Simulation summary

Calculations on interstitial H in BiPdLa (F$\bar{4}$3m) (under the most favorable growth conditions for the defect) with r2SCAN+rVV10 with HSE06 band edges (remark: further charges may be stable) yield a formation energy with Fermi level at valence band top (charge +1) of 1.30 eV and a formation energy with Fermi level at valence band top (charge -1) of 1.46 eV. Calculations on a native Ba interstitial in SnGaBaH (P3m1) with r2SCAN with HSE06 band edges (remark: further charges may be stable) yield a unpaired electrons (charge +2) of 0.00 and a unpaired electrons (charge +1) of 1.